| formula | system | theory | mean r(Ti–N) [angstrom] | mean r(Ti–C) [angstrom] | shortest intermolecular d(C···H) [angstrom] | intermolecular d_min(H···H) [angstrom] | intermolecular d_min(C···C) [angstrom] |
|---|---|---|---|---|---|---|---|
| solid Ti(C12H21Si)2(NH2) (C12H21Si has SMILES Cc1c(C)c([Si](C)(C)C)[c-](C)c1C) | molecular crystal, space group P-1, Z = 2 in the primitive cell | rev-vdW-DF2 | 1.955 | 2.404 | 2.61 | 2.13 | 3.46 |